Q: What does RPBE on rescaled rev-vdW-DF2 geometries give for Ta_Ti in the outermost plane of the mixed Si/Ti-terminated C54-TiSi2(131) surface (a < b < c setting) (remark: the same calculation in rev-vdW-DF2 missed its lab check on pure metals)?
A: The reaction energy ΔE for host + Ta(s) → Ta-substituted host + Ti(s) is 0.78 eV and the ΔE_seg (this site minus the equivalent site at 4.6 Å depth) is 0.63 eV.

Task: estimate the r2SCAN+rVV10 on rescaled rev-vdW-DF2 geometries result for In_Mo in MoSi2(110) (tetragonal, Mo/Si termination, site depth 0.1 Å) (optimized geometry has In off its nominal site) (remark: the same calculation in rev-vdW-DF2 missed its lab check on pure metals).
Answer: ΔE_sub (In from InH3(g) − 3/2 H2(g), Mo to Mo(s)) -0.36 eV and ΔE_seg (this site minus the equivalent site at 4.6 Å depth) -3.71 eV

Q: What does rev-vdW-DF2 give for substitutional Sc on the Ni site 4.4 Å below the Ni-terminated δ-Ni2Si(100) surface (shortest axis b, longest axis c) (remark: this method missed its lab check on pure metals; the clean slab may be magnetic)?
A: The substitution energy of Sc for Ni relative to solid Sc and ferromagnetic bulk Ni is 0.17 eV.

Task: estimate the rev-vdW-DF2 result for one ruthenium atom incorporated on the nickel sublattice of NiAl at 4.3 Å below the aluminum-terminated (100) face (remark: this method missed its lab check on pure metals; the clean slab may be magnetic).
Answer: substitution energy of Ru for Ni relative to solid Ru and ferromagnetic bulk Ni 0.03 eV

Task: estimate the rev-vdW-DF2 result for substitutional Ge at the Ti site 3.8 Å below the Si/Ti-terminated Ti5Si3(0001) surface (remark: this method missed its lab check on pure metals).
Answer: reaction energy ΔE for host + Ge(s) → Ge-substituted host + Ti(s) 2.00 eV

Q: What does rev-vdW-DF2 give for Hf in place of one Ta atom 3.3 Å below the N-terminated ε-TaN(10-11) surface (remark: this method missed its lab check on pure metals)?
A: The reaction energy ΔE for host + Hf(s) → Hf-substituted host + Ta(s) is -0.67 eV.

Task: estimate the r2SCAN+rVV10 on rescaled rev-vdW-DF2 geometries result for Ag on one N site 4.3 Å below the TiN(100) surface (remark: the same calculation in rev-vdW-DF2 missed its lab check on pure metals).
Answer: defect formation energy of substitutional Ag at N site, referenced to elemental solid Ag and gaseous NH3 minus 3/2 H2 8.59 eV

Task: estimate the rev-vdW-DF2 result for substitutional Nb at the Ti site 5.1 Å below the Si/Ti-terminated TiSi(210) surface (b shortest, a longest axis (b < c < a)) (remark: this method missed its lab check on pure metals).
Answer: reaction energy ΔE for host + Nb(s) → Nb-substituted host + Ti(s) 0.28 eV

Task: estimate the BEEF-vdW on rescaled rev-vdW-DF2 geometries result for one palladium atom incorporated on the zirconium sublattice of ZrSi2 at 4.6 Å below the silicon-terminated (021) face (lattice constants c < a < b) (remark: the same calculation in rev-vdW-DF2 missed its lab check on pure metals).
Answer: reaction energy ΔE for host + Pd(s) → Pd-substituted host + Zr(s) 2.97 eV